Simulation summary

Within DD-RSH-CAM, as a correction to r2SCAN, the orthorhombic Cs2O3Zr(100) surface (space group Cmcm, no. 63) is found to have a DD-RSH-CAM ionization potential of 5.14 eV and an electron affinity χ calculated with DD-RSH-CAM of -2.03 eV.